We ran full matrix elements in PBEsol, on HSE06's bands on CdP2Sn chalcopyrite (carriers: electrons) and found that its electron mobility μ_e (full matrix elements) is 5900 cm²/Vs.